Simulation summary

With PBE, we obtain for SrSiO3 (strontium metasilicate) (Cm, monoclinic) a volumetric mass density of 3.56 g cm⁻³ and a crystal binding energy relative to isolated atoms of 6.08 eV/atom. When SrSiO3 (hexagonal SrSiO3) is measured, the density is 3.65 g/cm³ (single crystal). Calculations on IrSi2 (Fm-3m, cubic) with PBE yield a volumetric mass density of 8.81 g cm⁻³, a crystal binding energy relative to isolated atoms of 5.99 eV/atom and a DOS at the Fermi level of 0.37 per eV per atom. With rev-vdW-DF2, we obtain for RaCl2 (radium dichloride) (Fm-3m, cubic) (non-spin-polarized) a volumetric mass density of 4.72 g cm⁻³. As measured, RaCl2 (monoclinic) has a density of 4910 kg/m³, or 4.91 g/cm³ (298 K). With r2SCAN, we obtain for La2W3Mo2N9 (P4/mmm) a volumetric mass density of 9.67 g cm⁻³, a crystal binding energy relative to isolated atoms of 6.31 eV/atom and a DOS at the Fermi level of 0.23 per eV per atom. With PBE, we obtain for Co4TbB4 (P4_2/nmc, tetragonal) a volumetric mass density of 8.29 g cm⁻³, a decomposition energy (negative if stable) of 19 meV/atom and a DOS at the Fermi level of 0.68 per eV per atom. Calculations on BaMgMn4As4 (I4mm) with r2SCAN yield a volumetric mass density of 5.12 g cm⁻³, a decomposition energy (negative if stable) of 41 meV/atom, a crystal binding energy relative to isolated atoms of 3.55 eV/atom and a DOS at the Fermi level of 0.13 per eV per atom. With r2SCAN+rVV10, we obtain for K2Rb5Cs2Br9 (Amm2, orthorhombic) a volumetric mass density of 3.08 g cm⁻³ and a crystal binding energy relative to isolated atoms of 3.08 eV/atom. Calculations on BeLiBO3 (P2_1, monoclinic) with r2SCAN yield a volumetric mass density of 2.91 g cm⁻³ and a crystal binding energy relative to isolated atoms of 6.05 eV/atom. With r2SCAN+U, we obtain for Mn2KO4 (P2_1/m, monoclinic) a volumetric mass density of 3.75 g cm⁻³. With r2SCAN+rVV10, we obtain for Co3Ti3SbTe3 (R3m) a volumetric mass density of 7.03 g cm⁻³, a decomposition energy (negative if stable) of 4 meV/atom and a crystal binding energy relative to isolated atoms of 4.63 eV/atom. Calculations on SrHgSi (C2/m) with r2SCAN yield a volumetric mass density of 6.79 g cm⁻³, a decomposition energy (negative if stable) of -9 meV/atom, a crystal binding energy relative to isolated atoms of 2.81 eV/atom and a DOS at the Fermi level of 0.36 per eV per atom. Calculations on Co3MgCu2O8 (R-3m, rhombohedral) with r2SCAN yield a volumetric mass density of 5.70 g cm⁻³, a decomposition energy (negative if stable) of 19 meV/atom, a crystal binding energy relative to isolated atoms of 4.68 eV/atom and a DOS at the Fermi level of 0.47 per eV per atom. Calculations on NiCdF5 (P-1, triclinic) with r2SCAN+U yield a volumetric mass density of 4.83 g cm⁻³. With PBE, we obtain for NiNbB2 (Pnma, orthorhombic) a volumetric mass density of 7.12 g cm⁻³, a decomposition energy (negative if stable) of 240 meV/atom, a crystal binding energy relative to isolated atoms of 6.46 eV/atom and a DOS at the Fermi level of 0.43 per eV per atom. With PBE, we obtain for cristobalite-type aluminium orthophosphate (I-4, tetragonal) a volumetric mass density of 2.10 g cm⁻³, a decomposition energy (negative if stable) of -99 meV/atom and a crystal binding energy relative to isolated atoms of 5.86 eV/atom. Experimentally, AlPO4 (berlinite, P3121) has a density of 2.56 g/cm³. With r2SCAN, we obtain for Rh2Si (Pnma, orthorhombic) a volumetric mass density of 9.86 g cm⁻³, a decomposition energy (negative if stable) of -33 meV/atom, a crystal binding energy relative to isolated atoms of 5.93 eV/atom and a DOS at the Fermi level of 0.75 per eV per atom. As measured, it has a density of 9.9 g/cm³ (α-Co2Si type). With PBE, we obtain for PdNiMn (Imm2, orthorhombic) a volumetric mass density of 9.22 g cm⁻³, a decomposition energy (negative if stable) of 91 meV/atom, a crystal binding energy relative to isolated atoms of 4.23 eV/atom and a DOS at the Fermi level of 0.80 per eV per atom. Calculations on Ti4Nb9 (I4/m) with r2SCAN yield a volumetric mass density of 7.37 g cm⁻³, a crystal binding energy relative to isolated atoms of 5.86 eV/atom and a DOS at the Fermi level of 1.475 per eV per atom. Calculations on PbK4O4 (P-1, triclinic) with PBE yield a volumetric mass density of 3.61 g cm⁻³ and a crystal binding energy relative to isolated atoms of 3.37 eV/atom. Calculations on ST12 elemental silicon with LAK yield a volumetric mass density of 2.49 g cm⁻³ and a decomposition energy (negative if stable) of 284 meV/atom. Experiment gives Si (diamond type, Fd-3m) a density of 2.33 g/cm³. With r2SCAN, we obtain for PbBeGeO4 (Cm) a volumetric mass density of 6.19 g cm⁻³, a decomposition energy (negative if stable) of 19 meV/atom and a crystal binding energy relative to isolated atoms of 5.13 eV/atom. With r2SCAN, we obtain for Ni2VTaB6 (Amm2, orthorhombic) a volumetric mass density of 8.25 g cm⁻³, a crystal binding energy relative to isolated atoms of 6.44 eV/atom and a DOS at the Fermi level of 0.43 per eV per atom. Calculations on Rh3Ru2 (P-3m1, trigonal) with r2SCAN yield a volumetric mass density of 12.43 g cm⁻³, a decomposition energy (negative if stable) of 0 meV/atom, a crystal binding energy relative to isolated atoms of 5.78 eV/atom and a DOS at the Fermi level of 1.00 per eV per atom. With r2SCAN+rVV10, we obtain for LuOCl (lutetium oxide chloride) (P4/nmm, tetragonal) a volumetric mass density of 7.93 g cm⁻³ and a crystal binding energy relative to isolated atoms of 6.32 eV/atom.